Computed values

Formula, Space group, Case, Method, Density of states within about 0.2 eV of the Fermi energy [states/eV per atom], Fermi velocity averaged over the Fermi surface [10⁵ m/s], Strain energy per atom [meV/atom], avg. in-plane stress (+ = tension) [GPa]
TaWMoRu, F-43m, +1% biaxial strain in the (001) plane, DFT (PBE), 0.804, 3.739, 4.547, 4.462